Simulation summary

trigonal MnCoTe2 in #164 by PET-OMat-S (machine-learned potential) => formation energy per atom -0.10 eV per atom
orthorhombic In2GaP3 in #44, +4.5% shear strain between [010] and [001] by PBEsol (remark: without LO-TO splitting) => highest phonon wavenumber at q = 0 (without LO–TO splitting) 363 cm-1